Simulation summary

zinc-blende ZnSe, migration of the Cu_Zn–V_Zn pair, charge state -2, unpaired electrons: 1; r²SCAN; migration barrier (in all three dimensions): 1.27 eV; top of the highest hop in which the guest moves: 0.96 eV
tetragonal ZnCaSbF [P4/nmm, no. 129], (101) surface plane, Ca-terminated, with ZnF beneath, from the bulk band edges; r²SCAN; electron affinity: 2.52 eV
Zr2Cr4Si5 [Ibam], (101) surface, ending in Si over Zr and Si; r²SCAN; tensile surface stress averaged over directions: 0.7 N/m
MgSi0.5Ge0.5N2 [Pna21, no. 33], randomly mixed alloy; r²SCAN; mean nearest neighbour distances (Si–N): 1.76 Å; mean nearest neighbour distances (Ge–N): 1.85 Å